DFT results

According to r²SCAN molecular dynamics, the recoil ejection of HfF from the surface of amorphous HfO2 after 2.5 per nm² O-to-2 F replacements on the bare surface (centre-of-mass kick of 17.18 eV on HfF along the outward normal, anchored by 2 Hf-O and 2 Hf-F bonds, Hf 1.83 Å under the highest atom, 1.19 nm² cell, 0 K, one trajectory, fragment defined as the kicked atoms plus attached ligands, excluding any that came off) (remark: a learned potential made the glass) has a force pulling the departing fragment back (at 14.13 fs) of 6.79 eV/Å, a force pulling the departing fragment back (at 28.4 fs) of 9.36 eV/Å, a force pulling the departing fragment back (at 44.56 fs) of 8.44 eV/Å, a force pulling the departing fragment back (at 66.74 fs) of 1.47 eV/Å, a force pulling the departing fragment back (at 92.2 fs) of 0.56 eV/Å and a force pulling the departing fragment back (at 120.94 fs) of -0.03 eV/Å.